Compound & Space group & System & Method & Result \\
\hline
cadmium telluride & - & Cd-on-Te antisite defect, charge state 0 & DFT-r2SCAN & Bader charge on a single Cd atom at 1.0 Å from the defect centre 0.38 e; Bader charge on a single Cd atom at 1.9 Å from the defect centre 0.06 e; Bader charge on a single Cd atom at 3.0 Å from the defect centre 0.40 e; Bader charge on a single Te atom at 3.2 Å from the defect centre -0.60 e; mean Bader charge on 2 Te atoms at 3.4 Å from the defect centre -0.60 e; mean Bader charge on 2 Cd atoms at 4.1 Å from the defect centre 0.47 e \\
Mo & Im-3m & Cd migration by the vacancy mechanism, on Mo's site, paired with a vacancy of Mo & DFT-r2SCAN & net Bader charge of the Cd atom in the transition state -0.24 e; magnetic moment of Cd at the transition state 0 Bohr magnetons; saddle-point relaxation volume -2.9 Å3; nearest cadmium-molybdenum distance at the transition state 2.76 Å \\